Calculations on a neutral Al vacancy defect in V<sub>6</sub>AlSb (Pm-3, No. 200) (32-atom cell) with PBE yield a mean outward NN displacement Δr around the defect of -0.018 angstrom and a greatest distance moved by any host atom of 0.033 angstrom. With HSE06, we obtain for substitutional Hg on the Sc site in ScAl<sub>2</sub>N<sub>3</sub> (P6<sub>3</sub>mc, No. 186) (1 in 6) a computed max. energy gap near E<sub>F</sub> of 3.115 eV, a computed ε(lowest unoccupied) − ε(highest occupied) of 0.000 eV, a total spin magnetic moment of the cell of 1 μB and a largest local magnetic moment (spin contribution) of 0.221 μB. With PBE, we obtain for a neutral B vacancy defect in yttrium hexaboride (Pm-3m, No. 221) (28-atom cell, B-rich) (remark: doubtful: it includes the strain energy of another functional's geometry) a formation enthalpy of 2.75 eV. With PBEsol, we obtain for the (100) surface of tetragonal SrHfO3 (I4/mcm) (8.7 Å film) an E<sub>vac</sub> − E<sub>CBM</sub> of 2.02 eV.